Calculated properties

[r2SCAN+rVV10] K3Na3SnBr8 (R-3m): volume per atom = 31.9 Å³ per atom
[r2SCAN] cubic GaIrRuSc (F-43m, cubic): 3d-projected electron count per Sc site in the occupied bands = 1.8, centroid of the occupied Sc 3d PDOS (EF = 0) = -2.38 eV, 4d-projected electron count per Ru site in the occupied bands = 7.5, centroid of the occupied Ru 4d PDOS (EF = 0) = -1.65 eV, 5d-projected electron count per Ir site in the occupied bands = 8.1, centroid of the occupied Ir 5d PDOS (EF = 0) = -2.49 eV
[r2SCAN] monoclinic Cu5Pt3 (C2/m, monoclinic): ratio of absorption cross-section to particle volume for a small sphere suspended in water at wavelengths of 400 to 700 nm = 18 μm²/μm³, ratio of absorption cross-section to particle volume for a small sphere suspended in water at wavelengths of 700 to 1350 nm = 4.6 μm²/μm³
[r2SCAN] La3Ni3Al (Cmcm): La-5d N(EF) per eV per La atom = 0.90, La-4f N(EF) per eV per La atom = 0.086, Ni-3d N(EF) per eV per Ni atom = 0.44, Al-3p N(EF) per eV per Al atom = 0.70
[r2SCAN+rVV10] triclinic C33H34BLiN2O6 (P1, triclinic): absolute value of eQV_zz/h at the boron nucleus = 1.34 MHz, highest nuclear quadrupole resonance frequency of boron = 0.683 MHz
[r2SCAN] tetragonal AgLa2Sn4Zn3 (P-4m2, tetragonal): real part of the relative permittivity at 633 nm = -1.6, ε″(633 nm) = 25
[r2SCAN] orthorhombic Ba12InPd5 (Immm, orthorhombic): volume per atom = 40.9 Å³ per atom
[r2SCAN] tetragonal GeMg3N4Sr (I4_1/a, tetragonal): energy separation between the two highest valence bands = 0.00 eV